Simulation summary

When theta-alumina (at 10 GPa) is calculated with mBJ, the computed minimum vertical band gap is 7.156 eV. In the lab, Al2O3 (α, R-3c) at ambient pressure shows a band gap of 8.8 eV (direct).
When zinc telluride (P6₃mc, No. 186) is calculated with PBEsol+D3(BJ), the computed minimum vertical band gap is 1.040 eV. As measured, ZnTe (zinc blende, F-43m) has a band gap of 2.25 eV.
When Al₂BiLaO₆ (R32, No. 155) is calculated with PBE0@PBE, the computed minimum vertical band gap is 4.633 eV.
We ran DFT-PBE on HfTi3O8 (P-42m) and found that its computed minimum vertical band gap is 2.580 eV.
We ran SCAN on Ge₂Si (C2/m, No. 12) ((001)-plane biaxial strain: +1%, cell clamped out of plane) and found that its computed minimum vertical band gap is 1.136 eV.
We ran DFT-HSE06 on ordered Mg₀.₁₂₅Zn₀.₈₇₅O (Pm, No. 6) and found that its computed minimum vertical band gap is 2.655 eV.
When a 2D sheet of zirconium disulfide (fixed ZrSe₂ cell) is calculated with DFT-HSE06, the computed minimum vertical band gap is 2.654 eV.
We ran DFT-r2SCAN on ordered Hg₀.₅Zn₀.₅S (P6₃mc, No. 186) (under uniaxial strain of +2.25% in the [11̄00] direction) and found that its computed minimum vertical band gap is 0.739 eV.
We ran PBE+D3 on AlOCl (Pmmn) and found that its computed minimum vertical band gap is 5.977 eV.
We ran HSE06@PBE on ordered ZnS₀.₅Se₀.₅ (P6₃mc, No. 186) and found that its computed minimum vertical band gap is 2.375 eV.
When Cl₆CsTiTl (P3m1, No. 156) is calculated with DFT-HSE06, the computed minimum vertical band gap is 3.546 eV.
We ran RPBE+D3 on AlAsBN (R3m, No. 160) ((101̄0)-plane biaxial strain: -2.25%, cell clamped out of plane) (remark: doubtful: the gap is so narrow that the bands may be crossed or inverted) and found that its computed minimum vertical band gap is 0.791 eV.
When F₅InOSb (C2/m, No. 12) is calculated with PW91, the computed minimum vertical band gap is 1.017 eV.
We ran DFT-PBEsol on zinc-blende gallium phosphide and found that its computed minimum vertical band gap is 1.665 eV. Experimentally, it has a smallest direct gap of 2.88 eV.
We ran DFT (LDA) on LiScF4 (R-3m) (at 1.5 GPa) and found that its computed minimum vertical band gap is 5.971 eV.
We ran DFT-PBEsol on AlGaIn₂N₄ (P3m1, No. 156) ([0001] axis strained by +2.4%, remaining dimensions unchanged) and found that its computed minimum vertical band gap is 0.236 eV.